Computed values

1. baddeleyite (O<sub>2</sub>Zr), substitutional W impurity at the Zr site, ground-state configuration in each charge state: HSE06 hybrid DFT (remark: the supercell may bias an open shell's anisotropy; not checked against measurements) formation energy relative to the unstrained crystal at -1.5% hydrostatic volume strain, defect charge 0 -60 meV, formation energy relative to the unstrained crystal at +1.5% hydrostatic volume strain, defect charge 0 67 meV, change in defect formation energy at -2% biaxial strain in the (001) plane for charge state 0 -106 meV, change in defect formation energy at +2% biaxial strain in the (001) plane for charge state 0 80 meV, change in defect formation energy at -1% strain under uniaxial stress along [100], charge state 0 -9 meV, change in defect formation energy at +1% strain under uniaxial stress along [100], charge state 0 11 meV
2. o-HfO<sub>2</sub> (No. 29), H interstitial adjacent to a substitutional N impurity at the O site, ground-state configuration in each charge state: HSE06 hybrid DFT (remark: not checked against measurements) formation energy relative to the unstrained crystal at -1.5% hydrostatic volume strain, defect charge 0 53 meV, formation energy relative to the unstrained crystal at +1.5% hydrostatic volume strain, defect charge 0 -50 meV, change in defect formation energy at -2% biaxial strain in the (001) plane for charge state 0 112 meV, change in defect formation energy at +2% biaxial strain in the (001) plane for charge state 0 -83 meV, change in defect formation energy at -1% strain under uniaxial stress along [100], charge state 0 18 meV, change in defect formation energy at +1% strain under uniaxial stress along [100], charge state 0 -14 meV
3. GaInO<sub>4</sub>Zn (No. 10), F interstitial adjacent to a substitutional Al impurity at the Zn site, cation-ordered structure, lowest-energy configuration for each charge state: HSE06 hybrid DFT (remark: not checked against measurements) formation energy relative to the unstrained crystal at -1.5% hydrostatic volume strain, defect charge 0 72 meV, formation energy relative to the unstrained crystal at +1.5% hydrostatic volume strain, defect charge 0 -78 meV, change in defect formation energy at -2% biaxial strain in the (001) plane for charge state 0 408 meV, change in defect formation energy at +2% biaxial strain in the (001) plane for charge state 0 -426 meV, change in defect formation energy at -1% strain under uniaxial stress along [100], charge state 0 63 meV, change in defect formation energy at +1% strain under uniaxial stress along [100], charge state 0 -60 meV
4. diamond cubic Si (No. 227), O interstitial adjacent to substitutional As, ground-state configuration in each charge state: HSE06 hybrid DFT change in defect formation energy at -1.5% volumetric strain under hydrostatic deformation, charge state +1, Fermi level at the VBM 132 meV, change in defect formation energy at +1.5% volumetric strain under hydrostatic deformation, charge state +1, Fermi level at the VBM -129 meV, strain-induced change in formation energy of the defect in charge state +1 with the Fermi level at the valence band maximum, most favourable orientation, (001) biaxial strain of -2% 312 meV, strain-induced change in formation energy of the defect in charge state +1 with the Fermi level at the valence band maximum, most favourable orientation, (001) biaxial strain of +2% -52 meV, strain-induced shift in formation energy for the lowest-energy defect orientation, uniaxial stress along [110], -1% strain, q = +1, E<sub>F</sub> = E<sub>VBM</sub> 71 meV, strain-induced shift in formation energy for the lowest-energy defect orientation, uniaxial stress along [110], +1% strain, q = +1, E<sub>F</sub> = E<sub>VBM</sub> -64 meV
5. HfZrO4 (Pc), Al on Hf's site next to C on O's site, an ordered alloy, in its lowest form at each charge: HSE06 hybrid DFT (remark: the supercell may bias an open shell's anisotropy; not checked against measurements) formation energy relative to the unstrained crystal at -1.5% hydrostatic volume strain, defect charge 0 85 meV, formation energy relative to the unstrained crystal at +1.5% hydrostatic volume strain, defect charge 0 -96 meV, change in defect formation energy at -2% biaxial strain in the (001) plane for charge state 0 -30 meV, change in defect formation energy at -1% strain under uniaxial stress along [100], charge state 0 -35 meV, change in defect formation energy at +1% strain under uniaxial stress along [100], charge state 0 25 meV
6. rock-salt NTi (No. 225), substitutional Rh impurity at the Ti site: GGA-PBEsol (remark: not checked against measurements) change in defect formation energy at -1.5% volumetric strain under hydrostatic deformation 48 meV, change in defect formation energy at +1.5% volumetric strain under hydrostatic deformation -47 meV, change in defect formation energy at -2% biaxial strain in the (001) plane 55 meV, change in defect formation energy at +2% biaxial strain in the (001) plane -140 meV, ΔE<sub>f</sub> at -1% strain under uniaxial stress along [100] 15 meV, ΔE<sub>f</sub> at +1% strain under uniaxial stress along [100] -29 meV
7. α-Al<sub>2</sub>O<sub>3</sub>, N interstitial, ground-state configuration in each charge state: HSE06 hybrid DFT (remark: not checked against measurements) change in defect formation energy at -1.5% volumetric strain under hydrostatic deformation, charge state -1, Fermi level at the VBM 235 meV, change in defect formation energy at +1.5% volumetric strain under hydrostatic deformation, charge state -1, Fermi level at the VBM -230 meV, formation enthalpy change of the defect in charge state -1 with -2% equibiaxial strain in the (001) plane, Fermi energy at the valence-band edge 432 meV, formation enthalpy change of the defect in charge state -1 with +2% equibiaxial strain in the (001) plane, Fermi energy at the valence-band edge -667 meV, strain-induced shift in formation energy for the lowest-energy defect orientation, uniaxial stress along [100], -1% strain, q = -1, E<sub>F</sub> = E<sub>VBM</sub> 38 meV, strain-induced shift in formation energy for the lowest-energy defect orientation, uniaxial stress along [100], +1% strain, q = -1, E<sub>F</sub> = E<sub>VBM</sub> -169 meV
8. wurtzite GaN (P63mc), Li on Ga's site next to O on N's site, in its lowest form at each charge: HSE06 hybrid DFT (remark: not checked against measurements) change in defect formation energy at -1.5% volumetric strain under hydrostatic deformation, charge state -1, Fermi level at the VBM 2 meV, change in defect formation energy at +1.5% volumetric strain under hydrostatic deformation, charge state -1, Fermi level at the VBM -12 meV, formation enthalpy change of the defect in charge state -1 with -2% equibiaxial strain in the (001) plane, Fermi energy at the valence-band edge -64 meV, formation enthalpy change of the defect in charge state -1 with +2% equibiaxial strain in the (001) plane, Fermi energy at the valence-band edge -166 meV, strain-induced shift in formation energy for the lowest-energy defect orientation, uniaxial stress along [100], -1% strain, q = -1, E<sub>F</sub> = E<sub>VBM</sub> -49 meV, strain-induced shift in formation energy for the lowest-energy defect orientation, uniaxial stress along [100], +1% strain, q = -1, E<sub>F</sub> = E<sub>VBM</sub> -40 meV